Calculated properties

[r²SCANh] ZrRhSb (F-43m): net magnetization = 0.00 μ_B/atom
[r²SCAN+rVV10] Ga2TeS2 (I4_1md, #109): net magnetization = 0.00 μ_B/atom